First-principles data

monoclinic CoFePSSb2 (space group Pm, #6), superlattice with 1/1 periodicity; PET-OMat-S (machine-learned potential); polycrystalline shear modulus in the Voigt-Reuss-Hill approximation 68.51 GPa; Young's modulus (Voigt–Reuss–Hill average) 170.2 GPa; max. Γ phonon freq. (computed cell) 376.4 cm⁻¹
Ba2SnGeO6 (space group P4/mmm), 1 + 1 superlattice; MACE-MPA-0 (machine-learned potential); polycrystalline shear modulus in the Voigt-Reuss-Hill approximation 88.79 GPa; Young's modulus (Voigt–Reuss–Hill average) 218.8 GPa